Computed values

PBE run on Cs3AgTe (Cmc21) finished: total magnetic moment per atom = 0.00 μB/atom